Computed values

[r²SCAN] monoclinic Ga₂O₃, S_O–Liᵢ, charge +1, on the O site with 3 Ga at 1.84 to 1.94 Å, atom: Li with 4 O at 1.77 to 2.18 Å and 3 Ga at 2.29 to 2.61 Å, part of the defect: ground-state q_Bader(Li) = 0.82 e